initially bare Si0.5Ge0.5(100), with buckled dimers (p(2×2)), after adsorbing 6.5 HF per nm², 1.23 nm² cell / r2SCAN+rVV10 (remark: a rebuilt layer, which a real surface needn't reach; one random arrangement of the alloy; this method missed its lab check on level shifts) / vacuum-level shift ΔE<sub>vac</sub> from the unmodified surface, with the slab-interior potential as reference: 0.54 eV
Br-adsorbed Si(100) (θ = 8.5 Br/nm², clean starting surface: p(2×2), buckled dimers), simulation cell with a 1.18 nm² cross-section parallel to the surface / HSE06//r2SCAN+rVV10 (remark: a rebuilt layer, which a real surface needn't reach; r2SCAN+rVV10 missed its lab check on level shifts) / vacuum-level shift ΔE<sub>vac</sub> from the unmodified surface, with the slab-interior potential as reference: 0.52 eV
rearranged configuration of a-Al<sub>2</sub>O<sub>3</sub> with surface OH after HCl adsorption at 5.4 molecules/nm², simulation cell with a 1.11 nm² cross-section parallel to the surface / rev-vdW-DF2//r2SCAN+rVV10 (remark: a rebuilt layer, which a real surface needn't reach; one patch of a glass that a learned potential made) / vacuum-level shift ΔE<sub>vac</sub> from the unmodified surface, with the slab-interior potential as reference: 1.63 eV
1L-MoS<sub>2</sub> after S → O exchange of 8.6 S per nm², simulation cell with a 1.40 nm² cross-section parallel to the surface / HSE06//r2SCAN+rVV10 / vacuum-level shift ΔE<sub>vac</sub> from the unmodified surface, with the slab-interior potential as reference: 1.17 eV